DFT results

With HSE, we obtain for zinc-blende ZnS a calculated electronic band gap of 3.4 eV. As measured, it has a band gap of 3.54 eV (sphalerite, 298 K).

With r²SCAN, we obtain for Li3OCl in P63/mmc a mass density of 1.66 g/cm3, a ΔE vs. competing phases of 189 meV atom⁻¹ and an atomisation energy per atom of 3.60 eV/atom.